Computed values

crystal; method; remark; result
amorphous Hf0.84Y0.09Ta0.07O1.99; r²SCAN; a learned potential made the glass; static dielectric constant 18.8
amorphous Si0.55B0.45O1.775; r2SCAN with HSE06's shift; a learned potential made the glass; "calculated Tauc gap 8.09 eV; refractive index at 633 nm 1.476"
amorphous Sn0.64In0.29Mg0.07O1.785; r2SCAN+rVV10; a learned potential made the glass; "density 6.516 g/cm³; Young's modulus 120 GPa; mean coordination of the cations 5.77; mean bond length 2.088 Å; formation energy -1.83 eV/atom"
amorphous silicon calcium yttrium oxynitride (Ca/(Si+Ca+Y) = 0.21, Y/(Si+Ca+Y) = 0.13, N/(N+O) = 0.29); r2SCAN+rVV10; a learned potential made the glass; "density 3.133 g/cm³; Young's modulus 104 GPa; mean coordination of the cations 4.77; mean bond length 1.999 Å; formation energy -2.60 eV/atom"
amorphous Ge0.3Te0.15S0.55; r²SCAN; a learned potential made the glass; static dielectric constant 7.58
amorphous silicon yttrium oxynitride (Y/(Si+Y) = 0.35, N/(N+O) = 0.65); r²SCAN; a learned potential made the glass; static dielectric constant 12.9
amorphous Ti78Zr22 oxide; r²SCAN; a learned potential made the glass; static dielectric constant 30.9
amorphous Co0.72Ta0.1B0.18; r²SCAN; a learned potential made the glass; "density 9.827 g/cm³; mean coordination 12.2; mean bond length 2.462 Å; formation energy 0.0113 eV/atom"